First-principles data

| Compound | Symmetry | Case | Theory | Remark | Result |
|---|---|---|---|---|---|
| ZnO (zinc monoxide) | No. 160 | conduction-band electrons | HSE06 + SOC | - | thermoelectric power at 600 K and a carrier density of 1e+19 cm⁻³ -215 uV/K; thermoelectric power at 600 K and a carrier density of 1e+20 cm⁻³ -72 uV/K |
| layered perovskite Li$_{2}$La$_{2}$Ti$_{3}$O$_{10}$ | - | conduction-band electrons | r2SCAN + SOC | - | thermoelectric power at 600 K and a carrier density of 1e+18 cm⁻³ -543 uV/K; thermoelectric power at 600 K and a carrier density of 1e+19 cm⁻³ -345 uV/K; thermoelectric power at 600 K and a carrier density of 1e+20 cm⁻³ -152 uV/K; thermoelectric power at 600 K and a carrier density of 1e+21 cm⁻³ -64 uV/K |
| MgGaAlSe$_{4}$ (magnesium gallium aluminum selenide) | No. 82 | p-type transport | HSE06 + SOC | - | thermoelectric power at 600 K and a carrier density of 1e+18 cm⁻³ 720 uV/K; thermoelectric power at 600 K and a carrier density of 1e+19 cm⁻³ 522 uV/K; thermoelectric power at 600 K and a carrier density of 1e+20 cm⁻³ 326 uV/K; thermoelectric power at 600 K and a carrier density of 1e+21 cm⁻³ 151 uV/K |
| Sc$_{2}$TeS$_{2}$ | No. 71 | conduction-band electrons | r2SCAN + SOC | The undoped crystal's own electrons and holes change the coefficient by 10 μV/K or more up to 10¹⁸ per cm³ at 900 K, and the second set's often at heavier doping and lower temperature too. Those values hang on the gap, and on giving electrons and holes the same relaxation time. r2SCAN usually makes a gap too narrow. HSE06 gives these bands a gap of 1.43 eV | thermoelectric power at 600 K and a carrier density of 1e+18 cm⁻³ -612 uV/K; thermoelectric power at 600 K and a carrier density of 1e+19 cm⁻³ -415 uV/K; thermoelectric power at 600 K and a carrier density of 1e+20 cm⁻³ -228 uV/K; thermoelectric power at 600 K and a carrier density of 1e+21 cm⁻³ -95 uV/K |
| SiO$_{2}$ (silicon(IV) oxide) | No. 20 | p-type transport | HSE06 + SOC | - | thermoelectric power at 600 K and a carrier density of 1e+18 cm⁻³ 771 uV/K; thermoelectric power at 600 K and a carrier density of 1e+19 cm⁻³ 572 uV/K; thermoelectric power at 600 K and a carrier density of 1e+20 cm⁻³ 375 uV/K; thermoelectric power at 600 K and a carrier density of 1e+21 cm⁻³ 184 uV/K |
| ordered GeSe$_{0.5}$S$_{0.5}$ | No. 26 | conduction-band electrons | r2SCAN + SOC | - | thermoelectric power at 600 K and a carrier density of 1e+18 cm⁻³ -645 uV/K; thermoelectric power at 600 K and a carrier density of 1e+19 cm⁻³ -448 uV/K; thermoelectric power at 600 K and a carrier density of 1e+20 cm⁻³ -258 uV/K; thermoelectric power at 600 K and a carrier density of 1e+21 cm⁻³ -95 uV/K |
| GeOF$_{2}$ | No. 52 | p-type transport | HSE06 + SOC | The holes are so heavy that they may hop rather than move in bands, which the calculation assumes | thermoelectric power at 600 K and a carrier density of 1e+18 cm⁻³ 876 uV/K; thermoelectric power at 600 K and a carrier density of 1e+19 cm⁻³ 678 uV/K; thermoelectric power at 600 K and a carrier density of 1e+20 cm⁻³ 479 uV/K; thermoelectric power at 600 K and a carrier density of 1e+21 cm⁻³ 280 uV/K |
| Ag$_{2}$BeGeO$_{4}$ | No. 82 | conduction-band electrons | r2SCAN + SOC | The undoped crystal's own electrons and holes change the coefficient by 10 μV/K or more up to 10¹⁸ per cm³ at 900 K, and the second set's often at heavier doping and lower temperature too. Those values hang on the gap, and on giving electrons and holes the same relaxation time. r2SCAN usually makes a gap too narrow. HSE06 gives these bands a gap of 2.16 eV | thermoelectric power at 600 K and a carrier density of 1e+18 cm⁻³ -443 uV/K; thermoelectric power at 600 K and a carrier density of 1e+19 cm⁻³ -250 uV/K; thermoelectric power at 600 K and a carrier density of 1e+20 cm⁻³ -92 uV/K |
| AgHg2AlSe4 | I-42m | electrons | HSE06 + SOC | - | thermoelectric power at 600 K and a carrier density of 1e+18 cm⁻³ -288 uV/K; thermoelectric power at 600 K and a carrier density of 1e+19 cm⁻³ -122 uV/K |
| CaC6 | R-3m | holes | r2SCAN + SOC | The undoped crystal's own electrons and holes change the coefficient by 10 μV/K or more up to 10²¹ per cm³ at 300 K, up to 10²¹ at 600 K and up to 10²¹ at 900 K, and the second set's often at heavier doping and lower temperature too. Those values, of which some even have their sign reversed, hang on the overlap, and on giving electrons and holes the same relaxation time. r2SCAN can close a real gap. HSE06 gives these bands no gap | thermoelectric power at 600 K and a carrier density of 1e+18 cm⁻³ -3 uV/K; thermoelectric power at 600 K and a carrier density of 1e+19 cm⁻³ -3 uV/K; thermoelectric power at 600 K and a carrier density of 1e+20 cm⁻³ -3 uV/K; thermoelectric power at 600 K and a carrier density of 1e+21 cm⁻³ -4 uV/K |
| CaCu$_{2}$Si$_{2}$ (calcium copper silicide) | No. 139 | conduction-band electrons | r2SCAN + SOC | The undoped crystal's own electrons and holes change the coefficient by 10 μV/K or more up to 10²¹ per cm³ at 300 K, up to 10²¹ at 600 K and up to 10²¹ at 900 K, and the second set's often at heavier doping and lower temperature too. Those values, of which some even have their sign reversed, hang on the overlap, and on giving electrons and holes the same relaxation time. r2SCAN can close a real gap | thermoelectric power at 600 K and a carrier density of 1e+18 cm⁻³ 3 uV/K; thermoelectric power at 600 K and a carrier density of 1e+19 cm⁻³ 3 uV/K; thermoelectric power at 600 K and a carrier density of 1e+20 cm⁻³ 3 uV/K; thermoelectric power at 600 K and a carrier density of 1e+21 cm⁻³ 3 uV/K |
| MgZnO2 | P3m1 | holes | HSE06 + SOC | - | thermoelectric power at 600 K and a carrier density of 1e+18 cm⁻³ 817 uV/K; thermoelectric power at 600 K and a carrier density of 1e+19 cm⁻³ 619 uV/K; thermoelectric power at 600 K and a carrier density of 1e+20 cm⁻³ 422 uV/K; thermoelectric power at 600 K and a carrier density of 1e+21 cm⁻³ 233 uV/K |
| ordered WSe$_{0.5}$S$_{1.5}$ | No. 6 | conduction-band electrons | r2SCAN + SOC | The undoped crystal's own electrons and holes change the coefficient by 10 μV/K or more up to 10¹⁸ per cm³ at 900 K, and the second set's often at heavier doping and lower temperature too. Those values hang on the gap, and on giving electrons and holes the same relaxation time. r2SCAN usually makes a gap too narrow. HSE06 gives these bands a gap of 1.39 eV | thermoelectric power at 600 K and a carrier density of 1e+18 cm⁻³ -629 uV/K; thermoelectric power at 600 K and a carrier density of 1e+19 cm⁻³ -432 uV/K; thermoelectric power at 600 K and a carrier density of 1e+20 cm⁻³ -247 uV/K; thermoelectric power at 600 K and a carrier density of 1e+21 cm⁻³ -121 uV/K |
| scheelite-type strontium tungsten oxide | - | conduction-band electrons | HSE06 + SOC | - | thermoelectric power at 600 K and a carrier density of 1e+18 cm⁻³ -770 uV/K; thermoelectric power at 600 K and a carrier density of 1e+19 cm⁻³ -572 uV/K; thermoelectric power at 600 K and a carrier density of 1e+20 cm⁻³ -376 uV/K; thermoelectric power at 600 K and a carrier density of 1e+21 cm⁻³ -191 uV/K |
| LiAlTe2 | I-42d | holes | r2SCAN + SOC | - | thermoelectric power at 600 K and a carrier density of 1e+18 cm⁻³ 599 uV/K; thermoelectric power at 600 K and a carrier density of 1e+19 cm⁻³ 404 uV/K; thermoelectric power at 600 K and a carrier density of 1e+20 cm⁻³ 230 uV/K; thermoelectric power at 600 K and a carrier density of 1e+21 cm⁻³ 98 uV/K |
| PbZrO3 | Pba2 | holes | HSE06 + SOC | - | thermoelectric power at 600 K and a carrier density of 1e+18 cm⁻³ 656 uV/K; thermoelectric power at 600 K and a carrier density of 1e+19 cm⁻³ 458 uV/K; thermoelectric power at 600 K and a carrier density of 1e+20 cm⁻³ 265 uV/K; thermoelectric power at 600 K and a carrier density of 1e+21 cm⁻³ 96 uV/K |